Within DFT-r2SCAN, trigonal BaMgAu2Al2 (P-3m1, no. 164) is found to have a phonon-limited basal-plane resistivity at 300 K of 9.539 uOhm cm, a phonon-limited electrical resistivity ρ_c at 300 K of 425.1 uOhm cm, an electron-phonon coupling constant λ of 0.347 and a mean free path of electrons at 300 K of 11.85 nm.
Within DFT-r2SCAN, tetragonal W2RuIr (I4/mmm, no. 139) is found to have a phonon-limited basal-plane resistivity at 300 K of 10.43 uOhm cm, a phonon-limited electrical resistivity ρ_c at 300 K of 14.59 uOhm cm, an electron-phonon coupling constant λ of 0.584 and a mean free path of electrons at 300 K of 6.282 nm.
tetragonal Mg3ZrIr4 (P4/mmm, no. 123) (same cell size and shape as Mg3TaIr4) was studied in DFT-PBEsol, where its phonon-limited basal-plane resistivity at 300 K equals 4.691 uOhm cm, its phonon-limited electrical resistivity ρ_c at 300 K equals 3.973 uOhm cm, its electron-phonon coupling constant λ equals 0.147 and its mean free path of electrons at 300 K equals 26.50 nm.
rhombohedral BaSrPdMg (R3m, no. 160) was studied in DFT-r2SCAN, where its phonon-limited basal-plane resistivity at 300 K equals 42.50 uOhm cm, its phonon-limited electrical resistivity ρ_c at 300 K equals 41.20 uOhm cm, its electron-phonon coupling constant λ equals 0.262 and its mean free path of electrons at 300 K equals 9.227 nm.
tetragonal CaLa2Mg (P4/mmm, no. 123) was studied in DFT-r2SCAN, where its phonon-limited basal-plane resistivity at 300 K equals 68.90 uOhm cm, its phonon-limited electrical resistivity ρ_c at 300 K equals 77.11 uOhm cm, its electron-phonon coupling constant λ equals 0.326 and its mean free path of electrons at 300 K equals 4.361 nm.
Within DFT-r2SCAN, trigonal Lu3SeS2 (P-3m1, no. 164) is found to have a phonon-limited basal-plane resistivity at 300 K of 47.25 uOhm cm, a phonon-limited electrical resistivity ρ_c at 300 K of 52.79 uOhm cm, an electron-phonon coupling constant λ of 0.983 and a mean free path of electrons at 300 K of 2.767 nm.
tetragonal RuRh4Al5 (P4/mmm, no. 123) (same cell size and shape as RuCo4Al5) was studied in DFT-PBEsol, where its phonon-limited basal-plane resistivity at 300 K equals 3.946 uOhm cm, its phonon-limited electrical resistivity ρ_c at 300 K equals 3.609 uOhm cm, its electron-phonon coupling constant λ equals 0.091 and its mean free path of electrons at 300 K equals 59.36 nm.
Within DFT-r2SCAN, Mo (Im-3m) (-0.8% biaxial strain in the (111) plane) is found to have a phonon-limited basal-plane resistivity at 300 K of 5.205 uOhm cm, a phonon-limited electrical resistivity ρ_c at 300 K of 5.212 uOhm cm, an electron-phonon coupling constant λ of 0.416 and a mean free path of electrons at 300 K of 13.50 nm. Experimentally, unstrained Mo (Im-3m) has a resistivity of 5 μΩ cm (bulk). Experimentally, unstrained Mo (bcc, Im-3m) has a resistivity of 5.3 μΩ cm (bulk) and an electron–phonon coupling constant of 0.41 (by McMillan's formula, from McMillan equation with mu* = 0.13).
Within DFT-r2SCAN, trigonal Ti4CAs2N (P-3m1, no. 164) is found to have a phonon-limited basal-plane resistivity at 300 K of 38.69 uOhm cm, a phonon-limited electrical resistivity ρ_c at 300 K of 38.54 uOhm cm, an electron-phonon coupling constant λ of 0.429 and a mean free path of electrons at 300 K of 4.389 nm.
Within DFT-r2SCAN, Hf3ZrTi2N6 (P-6m2) is found to have a phonon-limited basal-plane resistivity at 300 K of 37.81 uOhm cm, a phonon-limited electrical resistivity ρ_c at 300 K of 13.56 uOhm cm, an electron-phonon coupling constant λ of 0.441 and a mean free path of electrons at 300 K of 6.805 nm.
Within DFT-PBEsol, trigonal Ti2W (P-3m1, no. 164) is found to have a phonon-limited basal-plane resistivity at 300 K of 53.40 uOhm cm, a phonon-limited electrical resistivity ρ_c at 300 K of 26.25 uOhm cm, an electron-phonon coupling constant λ of 1.070 and a mean free path of electrons at 300 K of 2.031 nm.
Within DFT-r2SCAN, TaCuPtPd (I-4m2) is found to have a phonon-limited basal-plane resistivity at 300 K of 51.52 uOhm cm, a phonon-limited electrical resistivity ρ_c at 300 K of 158.9 uOhm cm, an electron-phonon coupling constant λ of 0.896 and a mean free path of electrons at 300 K of 2.850 nm.